## (001) LiTh<sub>3</sub>SbO<sub>5</sub> surface (space group #129)
r2SCAN meta-GGA results
remark: may be polar
γ<sub>surf</sub>: 1.44 J m⁻²

## (103) La<sub>5</sub>Ru<sub>2</sub>Bi surface (space group #140)
r2SCAN meta-GGA results
γ<sub>surf</sub>: 0.72 J m⁻²

## chalcopyrite MgSiN2 (space group I-42d), (110) surface
r²SCAN+rVV10 results
γ<sub>surf</sub>: 2.45 J m⁻²

## (113) MoMn surface (space group #67)
r2SCAN meta-GGA results
γ<sub>surf</sub>: 2.32 J m⁻²

## (0001) TaMnFe<sub>3</sub>Ge surface (space group #186)
r²SCAN+rVV10 results
γ<sub>surf</sub>: 2.65 J m⁻²

## (10-13) Mn<sub>3</sub>Al surface (space group #194)
r2SCAN meta-GGA results
γ<sub>surf</sub>: 1.80 J m⁻²

## (111) Sc<sub>2</sub>Pd<sub>3</sub>PtGa<sub>2</sub> surface (space group #26)
r2SCAN meta-GGA results
γ<sub>surf</sub>: 1.50 J m⁻²

## (105) Cs<sub>4</sub>SnTe<sub>4</sub> surface (space group #121)
r²SCAN+rVV10 results
γ<sub>surf</sub>: 0.26 J m⁻²

## BiNbReO6 (space group R3), (01-12) surface
r2SCAN meta-GGA results
remark: perhaps lowered by a distortion
γ<sub>surf</sub>: 1.01 J m⁻²

## (001) Ni<sub>2</sub>Pd<sub>5</sub>Sb surface (space group #139)
r2SCAN meta-GGA results
γ<sub>surf</sub>: 1.21 J m⁻²

## (111) ZrTi<sub>2</sub>O<sub>2</sub> surface (space group #65)
r2SCAN meta-GGA results
γ<sub>surf</sub>: 1.85 J m⁻²

## (031) InSn<sub>2</sub>As surface (space group #59)
r²SCAN+rVV10 results
γ<sub>surf</sub>: 0.76 J m⁻²